When gadolinium scandate [Pnma] is calculated with r2SCAN with independent particles and HSE06's gap, the Abbe number is 45.8, the spread of the onset of absorption between polarisations is 0.19 eV, the electronic permittivity by independent particles is 4.08, the limiting solar efficiency of a film 30 nm thick is 0.0 % and the absorption coefficient at 589 nm is 0.00 per μm.
When MgZnS2 [P-4m2] is calculated with r2SCAN with independent particles and HSE06's gap, the Abbe number is 21.2, the spread of the onset of absorption between polarisations is 0.00 eV, the electronic permittivity by independent particles is 4.49, the limiting solar efficiency of a film 500 nm thick is 0.3 % and the absorption coefficient at 589 nm is 0.00 per μm.
When Ta2O5 (phase not stated) is measured, the electronic permittivity is 4.84 (from refractive index squared). We ran r2SCAN with independent particles and HSE06's gap on B-tantala and found that its Abbe number is 28.3, its spread of the onset of absorption between polarisations is 0.06 eV, its electronic permittivity by independent particles is 4.75, its limiting solar efficiency of a film 500 nm thick is 0.0 % and its absorption coefficient at 589 nm is 0.00 per μm.
We ran r2SCAN+rVV10 with independent particles and HSE06's gap on Ga2TiO5 [Cmcm] and found that its Abbe number is 30.6, its spread of the onset of absorption between polarisations is 0.06 eV, its electronic permittivity by independent particles is 4.03, its limiting solar efficiency of a film 500 nm thick is 0.0 % and its absorption coefficient at 589 nm is 0.00 per μm.
When AlZn2CuS4 [I-42m] is calculated with r2SCAN+rVV10 with independent particles and HSE06's gap, the Abbe number is 18.8, the spread of the onset of absorption between polarisations is 0.13 eV, the electronic permittivity by independent particles is 5.40, the limiting solar efficiency of a film 500 nm thick is 2.4 % and the absorption coefficient at 589 nm is 0.00 per μm.
When calcium zirconium borate [R-3] is calculated with r2SCAN with independent particles and HSE06's gap, the Abbe number is 52.6, the spread of the onset of absorption between polarisations is 0.09 eV, the electronic permittivity by independent particles is 3.13, the limiting solar efficiency of a film 500 nm thick is 0.0 % and the absorption coefficient at 589 nm is 0.00 per μm.
We ran r2SCAN with independent particles and HSE06's gap on VY3O6 [R-3] and found that its Abbe number is 35.0, its spread of the onset of absorption between polarisations is 0.04 eV, its electronic permittivity by independent particles is 3.62, its limiting solar efficiency of a film 30 nm thick is 0.4 % and its absorption coefficient at 589 nm is 0.00 per μm.
When Gd2Mo3O12 [C2/c] is calculated with r2SCAN+U with independent particles and r2SCAN+U's gap, the Abbe number is 16.3, the spread of the onset of absorption between polarisations is 0.03 eV, the electronic permittivity by independent particles is 4.93, the absorption coefficient at 589 nm is 0.00 per μm and the limiting solar efficiency of a film 30 nm thick is 0.1 %.
When tricalcium aluminate [R-3] is calculated with r2SCAN+rVV10 with independent particles and HSE06's gap, the Abbe number is 45.8, the spread of the onset of absorption between polarisations is 0.07 eV, the electronic permittivity by independent particles is 2.90, the limiting solar efficiency of a film 500 nm thick is 0.0 % and the absorption coefficient at 589 nm is 0.00 per μm.
When LiNbO3-type zinc metastannate [R3c] is calculated with r2SCAN with independent particles and HSE06's gap, the Abbe number is 29.2, the spread of the onset of absorption between polarisations is 0.10 eV, the electronic permittivity by independent particles is 3.90, the limiting solar efficiency of a film 500 nm thick is 0.8 % and the absorption coefficient at 589 nm is 0.00 per μm.
We ran an independent-particle absorption spectrum (r2SCAN, shifted to HSE06's gap) on MgBeSe2 [Pna21] and found that its Abbe number is 20.4, its long-wave birefringence by independent particles is 0.021, its spread of the onset of absorption between polarisations is 0.06 eV, its long-wave refractive index by independent particles is 2.23, its electronic permittivity by independent particles is 4.99 and its calculated height of the onset of absorption above the band gap is 0.07 eV.
We ran r2SCAN with independent particles and HSE06's gap on TiGeO4 [Cmmm] and found that its Abbe number is 22.4, its spread of the onset of absorption between polarisations is 0.57 eV, its electronic permittivity by independent particles is 4.84, its limiting solar efficiency of a film 500 nm thick is 1.2 % and its absorption coefficient at 589 nm is 0.00 per μm.
We ran r2SCAN with independent particles and HSE06's gap on Aurivillius-phase strontium bismuth titanate [Cmc2_1] and found that its Abbe number is 23.8, its spread of the onset of absorption between polarisations is 0.14 eV, its electronic permittivity by independent particles is 5.32, its limiting solar efficiency of a film 500 nm thick is 0.0 % and its absorption coefficient at 589 nm is 0.00 per μm.
We ran an independent-particle absorption spectrum (r2SCAN+rVV10, shifted to G0W0's gap) on Mg2CdZnSe4 [I-42m] and found that its Abbe number is 17.0, its photon energy at which absorption reaches 1 per μm is 3.32 eV, its long-wave birefringence by independent particles is 0.015, its spread of the onset of absorption between polarisations is 0.02 eV, its long-wave refractive index by independent particles is 2.20 and its electronic permittivity by independent particles is 4.82.
When Mg3Sr2H10 [C2/m] is calculated with r2SCAN with independent particles and HSE06's gap, the Abbe number is 20.3, the spread of the onset of absorption between polarisations is 0.11 eV, the electronic permittivity by independent particles is 3.76, the limiting solar efficiency of a film 500 nm thick is 0.0 % and the absorption coefficient at 589 nm is 0.00 per μm.
When Au2Se3O10 [Cmc2_1] is calculated with r2SCAN with independent particles and HSE06's gap, the Abbe number is 18.9, the spread of the onset of absorption between polarisations is 0.30 eV, the electronic permittivity by independent particles is 4.08, the limiting solar efficiency of a film 500 nm thick is 2.4 % and the absorption coefficient at 589 nm is 0.00 per μm.
When garnet-type Ga2Cd3Ge3O12 is calculated with r2SCAN with independent particles and HSE06's gap, the Abbe number is 38.0.
We ran r2SCAN with independent particles and HSE06's gap on Sc2Ba2O5 [Pbam] and found that its Abbe number is 35.1, its spread of the onset of absorption between polarisations is 0.39 eV, its electronic permittivity by independent particles is 3.88, its limiting solar efficiency of a film 500 nm thick is 0.0 % and its absorption coefficient at 589 nm is 0.00 per μm.
When V2Ta2BaO11 [R-3m] is calculated with r2SCAN with independent particles and HSE06's gap, the Abbe number is 23.1, the spread of the onset of absorption between polarisations is 0.34 eV, the electronic permittivity by independent particles is 4.01, the limiting solar efficiency of a film 30 nm thick is 0.0 % and the absorption coefficient at 589 nm is 0.00 per μm.
We ran r2SCAN with independent particles and HSE06's gap on bismuth tantalate [Pnna] and found that its Abbe number is 25.8, its spread of the onset of absorption between polarisations is 0.11 eV, its electronic permittivity by independent particles is 4.96, its limiting solar efficiency of a film 500 nm thick is 0.0 % and its absorption coefficient at 589 nm is 0.00 per μm.
We ran r2SCAN+U with independent particles and r2SCAN+U's gap on GdVO4 [I41/amd] and found that its Abbe number is 17.0, its spread of the onset of absorption between polarisations is 0.13 eV, its electronic permittivity by independent particles is 4.65, its absorption coefficient at 589 nm is 0.00 per μm and its limiting solar efficiency of a film 50 nm thick is 0.1 %.
When lithium nitride hydride [I4_1/a] is calculated with r2SCAN with independent particles and HSE06's gap, the Abbe number is 9.75, the spread of the onset of absorption between polarisations is 0.09 eV, the electronic permittivity by independent particles is 4.26, the limiting solar efficiency of a film 500 nm thick is 1.3 % and the absorption coefficient at 589 nm is 0.00 per μm.
We ran r2SCAN+rVV10 with independent particles and HSE06's gap on NbLiCs2S4 [Fddd] and found that its Abbe number is 13.1, its spread of the onset of absorption between polarisations is 0.50 eV, its electronic permittivity by independent particles is 4.15, its limiting solar efficiency of a film 500 nm thick is 1.4 % and its absorption coefficient at 589 nm is 0.00 per μm.
When scheelite-type strontium molybdate is calculated with r2SCAN with independent particles and HSE06's gap, the Abbe number is 33.4, the spread of the onset of absorption between polarisations is 0.09 eV, the electronic permittivity by independent particles is 3.82, the limiting solar efficiency of a film 500 nm thick is 0.0 % and the absorption coefficient at 589 nm is 0.00 per μm.
We ran r2SCAN with independent particles and HSE06's gap on Pb3B2O6 [P-1] and found that its Abbe number is 17.2, its spread of the onset of absorption between polarisations is 0.46 eV, its electronic permittivity by independent particles is 4.23, its limiting solar efficiency of a film 500 nm thick is 1.7 % and its absorption coefficient at 589 nm is 0.00 per μm.
We ran r2SCAN+rVV10 with independent particles and HSE06's gap on RhAgRb2Cl6 [P-3m1] and found that its Abbe number is 17.8, its spread of the onset of absorption between polarisations is 0.25 eV, its electronic permittivity by independent particles is 3.46, its limiting solar efficiency of a film 500 nm thick is 4.2 % and its absorption coefficient at 589 nm is 0.00 per μm.
When ZnMg2Te3 [Cmc2_1] is calculated with r2SCAN with independent particles and HSE06's gap, the Abbe number is 10.1, the spread of the onset of absorption between polarisations is 0.01 eV, the electronic permittivity by independent particles is 5.78, the limiting solar efficiency of a film 500 nm thick is 4.7 % and the absorption coefficient at 589 nm is 0.00 per μm.
We ran r2SCAN with independent particles and HSE06's gap on trirutile magnesium tantalate and found that its Abbe number is 29.5, its spread of the onset of absorption between polarisations is 0.02 eV, its electronic permittivity by independent particles is 4.40, its limiting solar efficiency of a film 500 nm thick is 0.0 % and its absorption coefficient at 589 nm is 0.00 per μm.
We ran r2SCAN with independent particles and HSE06's gap on La2Sr2O5 [Cmce] and found that its Abbe number is 37.8.
We ran r2SCAN with independent particles and HSE06's gap on TaPaO5 [C2/c] and found that its Abbe number is 28.2, its spread of the onset of absorption between polarisations is 0.14 eV, its electronic permittivity by independent particles is 4.45, its limiting solar efficiency of a film 500 nm thick is 0.0 % and its absorption coefficient at 589 nm is 0.00 per μm.
When ZnMg2S3 [Cmc2_1] is calculated with an independent-particle absorption spectrum (r2SCAN+rVV10, shifted to G0W0's gap), the Abbe number is 30.0, the photon energy at which absorption reaches 1 per μm is 5.01 eV, the long-wave birefringence by independent particles is 0.014, the spread of the onset of absorption between polarisations is 0.06 eV, the long-wave refractive index by independent particles is 2.00 and the electronic permittivity by independent particles is 4.01.
We ran r2SCAN with independent particles and HSE06's gap on Zn4MgS5 [P3m1] and found that its Abbe number is 20.6, its spread of the onset of absorption between polarisations is 0.10 eV, its electronic permittivity by independent particles is 4.91, its limiting solar efficiency of a film 500 nm thick is 1.2 % and its absorption coefficient at 589 nm is 0.00 per μm.